Computed values

When O_i in a melt-quenched a-InGaZnO4 model, dT/dt = -3 K/ps during the quench (charge -2, as an oxide ion, with O bonded to Ga at 1.96 Å, Zn at 1.97 Å, In at 2.11 Å) is calculated with DFT-r2SCAN (remark: a learned potential made the glass), the highest harmonic wavenumber of the defect's atoms, with the host held is 571 cm-1 and the Bader charge of that O is -1.32 e.
When O-site F in amorphous In-Zn mixed oxide ([In]:[Zn] = 5:1) (charge -1, as a fluoride ion, with two electrons trapped near it, with F bonded to Zn at 2.13 Å, In at 2.42 Å, In at 2.43 Å, In at 2.59 Å) is calculated with DFT-r2SCAN (remark: a learned potential made the glass; in a larger cell the conduction band may take its electrons), the highest harmonic wavenumber of the defect's atoms, with the host held is 272 cm-1 and the Bader charge of that F is -0.82 e.